Simulation summary

[PBEsol] Cs4SnPbCl12 (#123): excess enthalpy over a mechanical mixture of Fm-3m Cs2PbCl6 and Fm-3m Cs2SnCl6 = 0.060 meV/atom